DFT results

When a gain peak (mostly the O-C stretch of CH3 bonded to O) in the infrared difference spectrum (after less before, reacting groups only, field normal to the surface, 20 cm-1 line width) of the step Hf-O-H* + Ti(OMe)4 → Hf-O-Ti(OMe)3* + MeOH (earlier: HfCl4 binds at O-H and loses Cl as HCl, then H2O replaces the grafted group's Cl with OH, releasing HCl (three times)) on α-cristobalite SiO2(101) with 4.9 single silanols per nm² (1.6 nm² cell) is calculated with r2SCAN+rVV10 (remark: not checked against measurements; the product may have lower forms), the increase in IIR per cell, reported as one line of the same peak amplitude is 230 km/mol.

When V_Si near the interface of HfO₂-capped SiO₂ on Si(001) (in Si, 3.0 Å from interface 1 (upper Si(001) face in contact with SiO₂), site coordinated by 4 Si) is calculated with HSE06 (remark: one site in one model; a nearby site is lower; a lower state of another sort isn't counted; this method missed its lab check), the energy of the 0/-1 charge transition level above the valence-band maximum of silicon is 0.62 eV, the distance of the (0/-1) trap level below EC of Si is 0.51 eV, the 0/-1 CTL referenced to the VBM of amorphous SiO₂ is 4.58 eV, the trap depth below the conduction band of amorphous SiO₂, 0/-1 transition is 2.89 eV, the 0/-1 CTL referenced to the VBM of amorphous HfO₂ is 3.82 eV and the trap depth below the conduction band of amorphous HfO₂, 0/-1 transition is 1.73 eV.

We ran ωB97M-V//r2SCAN+rVV10 on HfCp(NMe2)3 adsorbed on hydroxylated bixbyite In2O3(111), with 3.4 bridging OH per nm² (not dissociated, surface concentration 0.56E14 cm-2) (remark: not checked against measurements; a bond of the surface opens) and found that its ΔE_ads (negative means binding) is -1.60 eV.

We ran HSE06 ΔSCF on r2SCAN+rVV10 geometries on a surface O atom (bonded to 2 Al, and to Zr of the adsorbate; level with the adsorbate-free surface's top heavy atom; one of 2 alike) beside the adsorbed product of the step O-H* + O-ZrCl3* → (O)2ZrCl2* + HCl (earlier: ZrCl4 binds at O-H and loses Cl as HCl) on hydroxylated α-Al₂O₃(0001) slab carrying 15.3 bridging OH groups per square nanometer of surface (at a coverage of 0.73/nm²) (remark: its lab check passed, but had no case like this; the product may have lower forms) and found that its O 1s core-level shift with respect to the substrate line is 0.00 eV.

When interstitial N (Nᵢ) in wurtzite beryllium oxide (direction-averaged, q = -1, n_def = 1e20 cm⁻³, carrier-phonon scattering not included) is calculated with HSE06 (partly with r2SCAN force constants) + T-matrix and Boltzmann transport (remark: the same calculation in r2SCAN missed its lab check on dopants that give free carriers; the defect's scattering is probably a little low), the κph at 300 K for a 20 nm phonon-boundary scattering length is 42.0 W/(m·K), the κph at 300 K for a 100 nm phonon-boundary scattering length is 84.4 W/(m·K) and the κph at 300 K for a 1000 nm phonon-boundary scattering length is 129 W/(m·K).

We ran r2SCAN on the S-vacancy pair (S_As–V_As) in GaAs (gallium arsenide) (spin magnetic moments of 0 and 1 μB in charge states 0 and -1, respectively) (remark: the same atoms are lower as another defect; it has rearranged away from the named sites; such values missed their lab check) and found that its E_rel (q = -1, from the q = 0 geometry) is 0.78 eV.

When the reaction Hacac* → acac* + H* on Al/Ru-terminated RuAl(110) (Hacac: acetylacetone (enol), acac: acetylacetonate) is calculated with r2SCAN+rVV10//rev-vdW-DF2 (remark: not checked against measurements; the slab's lower magnetic state isn't used), the energy of reaction with all species adsorbed separately is -0.97 eV.

When Ta randomly substituted for Al in NiAl (nickel monoaluminide) [Pm3̄m, cubic] (defect concentration 6% on the Al sublattice, 2.8 per 100 sites overall, FM starting configuration) is calculated with r2SCAN on PBEsol geometries (remark: this functional tends to overestimate metals' moments), the site-averaged absolute magnetic moment is 0.00 Bohr magnetons and the maximum absolute atomic magnetic moment is 0.00 Bohr magnetons.

We ran RPBE//rev-vdW-DF2 on CCF₂ adsorbed on the Rh(100) surface (remark: the same calculation in rev-vdW-DF2 missed its lab check) and found that its formation energy referenced to gas-phase CH₄, HF and H₂ is 3.92 eV.

When an ordered monolayer of the alcohol C18H38O (R-OH → RO* + ½ H2, R = octadecyl) on bare Au(111) (3.92 molecules per nm², 2 per cell) is calculated with rev-vdW-DF2 (remark: this kind of calculation missed its lab check; without the herringbone reconstruction), the monolayer height, measured from the uncoated surface's highest atom to the molecules' highest atom with H omitted is 17.1 Å.

We ran r2SCAN+rVV10 on one Xe atom on free-standing monolayer h-BN with a 16-atom hole (four rings, fused as in pyrene) whose 10 rim atoms each carry one H (the relaxed defect's two sides differ, and one is called the upper) (remark: r2SCAN+rVV10 missed its lab check on the few such cases measured) and found that its energy of the upper-side physisorbed state relative to the separated gas and sheet, negative if bound is -0.179 eV and its upper-side well-to-transition-state barrier for passage through the sheet is 0.043 eV.

When a C atom (in C6H14N; bonded to H, N and 2 C; C-N 1.50 Å, C-C 1.53 Å) of the adsorbed product of the step SiH3(NiPr2) → SiH3* + NiPr2* on Mo(110), with half a layer of O in threefold hollows (2×1) (coverage 0.89 per nm²) is calculated with r2SCAN on r2SCAN+rVV10 geometries (remark: the product may have lower forms), the ground-state q_Bader(C) is 0.33 e, the Bader charge of C with the core hole (hole charge included) is -0.72 e and the Bader electrons gained by the adsorbate upon core-hole creation (overestimates the charge transfer) is 0.48.